DFT results

| compound | space group | theory | result |
|---|---|---|---|
| Rb2Ca2USe6 | C2/m | r2SCAN+rVV10 | ΔH<sub>f</sub> -1.67 eV/atom |
| Mg<sub>3</sub>Au<sub>4</sub>Al<sub>4</sub> | Immm, No. 71 | r²SCAN | width of the hyperbolic region 0.00 eV; ⟨ε<sub>2</sub>^inter⟩ (800–2500 nm) 52 |
| Sr<sub>2</sub>PbCl<sub>6</sub> | P4<sub>2</sub>/mnm, No. 136 | r2SCAN+rVV10 | hole eff. mass (ab plane) 1.5 mₑ |
| Ba<sub>2</sub>GeSb<sub>4</sub>S<sub>10</sub> | P4<sub>2</sub>/mbc, No. 135 | r2SCAN+rVV10 | in-plane electron effective mass m*<sub>ab</sub> 0.40 mₑ; c-axis electron effective mass 0.65 mₑ |
| Mg<sub>4</sub>ZrRh<sub>5</sub> | P4/mmm, No. 123 | r²SCAN | real part of the relative permittivity at 633 nm -3.7; optical dielectric constant (imaginary part, 633 nm) 15 |
| ordered Sr<sub>0.75</sub>Ca<sub>0.25</sub>F<sub>2</sub> | I4/mmm, No. 139 | r²SCAN | ΔH<sub>f</sub> -4.23 eV/atom |
| Li<sub>4</sub>HgSb<sub>2</sub> | R-3m, No. 166 | HSE06 | theoretical energy gap 0.98 eV |
| Hf2RhAs | P21/m | r²SCAN | occupation n_4p per As atom 3.8; mean energy of the filled arsenic 4p states measured from the Fermi level -4.29 eV |
| NaTc2Br8 | P-1 | HSE06 | theoretical E<sub>g</sub>^dir 1.17 eV |
| Ag<sub>3</sub>Zn<sub>4</sub>Al<sub>2</sub> | C2/m, No. 12 | r²SCAN | elastic modulus c<sub>44</sub> 28.5 GPa; elastic modulus c<sub>55</sub> 25.3 GPa; elastic modulus c<sub>66</sub> 23.4 GPa; elastic modulus c<sub>15</sub> 18.9 GPa; elastic modulus c<sub>25</sub> -2.2 GPa; elastic modulus c<sub>35</sub> 16.6 GPa |
| tetragonal mercuric oxide | - | r²SCAN | principal EFG component V<sub>zz</sub> at the O site -2.61 ×10²¹ V/m²; η<sub>Q</sub>(O) 0.00; absolute value of the nuclear quadrupole coupling constant of oxygen 1.62 MHz; frequency of the uppermost O NQR line 0.485 MHz |
| TaV2Rh | Ama2 | r²SCAN | K<sub>0</sub> 232 GPa |